Simulation summary

Q: What does r²SCAN+rVV10 give for monoclinic Tl2Te5 [C2/m, #12]?
A: The volume per atom is 35.0 Å3/atom.

Task: estimate the DFT (r2SCAN) result for orthorhombic Li2Pt5Si3 [Cmc2_1, #36].
Answer: magnetic moment per atom 0.00 μB/atom

Task: estimate the r²SCAN+rVV10 result for the (11-2) facet of monoclinic Ag2CdSiSe3S [Cm, #8].
Answer: surface energy per unit area 0.49 J/m2

Q: What does DFT (r2SCAN) give for rhombohedral Ta2Ru3Sn2 [R3m, #160]?
A: The E_form is -0.39 eV/atom.

Task: estimate the the study of adsorption in HSE06 (starting from r²SCAN's structures) result for the (100) facet of cubic Ti3TaC4 [Pm-3m, #221].
Answer: E_ad of H using HSE06 -0.33 eV, E_ad of N using HSE06 0.17 eV and E_ads(H) − E_ads(N) (HSE06) -0.494 eV

Q: What does the study of doping limits (r²SCAN+rVV10, against HSE06's band edges) give for monoclinic Cu2Al2Se3S [C2, #5]?
A: The n-type doping limit below the conduction band minimum is 1.285 eV and the p-type pinning level E_pin − E_VBM is -0.26 eV.

Q: What does DFT (r2SCAN) give for SrAcAl [P63/mmc]?
A: The bulk modulus is 32 GPa.

Q: What does r²SCAN+rVV10 give for hexagonal ThGa2 [P6/mmm, #191]?
A: The theoretical electronic band gap is 0.00 eV.
Measurements on ThGa2 (Cc type, tetragonal, I41/amd) find a band gap of 0 eV (a metal, no gap).

Task: estimate the DFT (r2SCAN) result for Hf20Ag3PbSn12 [P-31m].
Answer: theoretical electronic band gap 0.00 eV

Q: What does r²SCAN+U give for monoclinic Li2NiSnO4 [P2/m, #10]?
A: The first-step weight loss due to O2 release is 6.3 %.

Task: estimate the DFT (r2SCAN) result for Ruddlesden-Popper Ba2RuO4.
Answer: bulk modulus 120 GPa

Q: What does r²SCAN+rVV10 give for Ag8Cd4SnSi3Te8Se8 [C2]?
A: The magnetic moment per atom is 0.00 μB/atom.

Task: estimate the r²SCAN+U result for triclinic Co2As2O5 [P-1, #2].
Answer: theoretical electronic band gap 2.80 eV

Task: estimate the DFT (r2SCAN) result for orthorhombic Ba2Pd10H [Cmm2, #35].
Answer: magnetic moment per atom 0.00 μB/atom

Task: estimate the hybrid DFT (HSE06) result for tetragonal PbMgCdO4 [P4_122, #91].
Answer: theoretical E_g (direct) 2.14 eV

Q: What does DFT (r2SCAN) give for the (001) facet of tetragonal La2RhAl4Ge2 [I4/mmm, #139]?
A: The vacuum work function is 2.16 eV.

Task: estimate the DFT (PBEsol) result for orthorhombic ZrIrZn [Cmcm, #63] (compare: mixture).
Answer: band gap calculated with the PBEsol functional 0.00 eV

Task: estimate the TASK result for tetragonal PrVO4 [I4_1/amd, #141] (remark: 4f levels left out).
Answer: theoretical E_g^dir − E_g (TASK) 0.00 eV

Q: What does r²SCAN+rVV10 give for the (10-17) facet of rhombohedral Pd6Te [R-3m, #166]?
A: The vacuum work function is 4.93 eV.

Task: estimate the DFT (r2SCAN) result for orthorhombic Ti2VRh5 [Pbam, #55].
Answer: E_form -0.71 eV/atom

Q: What does DFT (r2SCAN) give for Dy3Rh2Ga9 [Immm] (remark: 4f moments left out)?
A: The magnetic moment per atom is 0.00 μB/atom.

Task: estimate the DFT (r2SCAN) result for the (131) facet of orthorhombic ThNiSi2 [Cmcm, #63].
Answer: r²SCAN ΔE_ads(H) -0.208 eV, adsorption energy of CO calculated with the r²SCAN functional -1.74 eV and atomic hydrogen adsorption energy minus CO adsorption energy from the r²SCAN meta-GGA 1.53 eV

Task: estimate the DFT (r2SCAN) result for cubic La3Au3Bi4 [I-43d, #220].
Answer: density ρ 10.90 g/cm^3, E_hull (compound itself excluded from the hull) -71 meV/atom and E_coh 4.05 eV/atom

Q: What does DFT (r2SCAN) give for the (111) surface of Tb2PtZn [P21/m]?
A: The vacuum work function is 3.38 eV.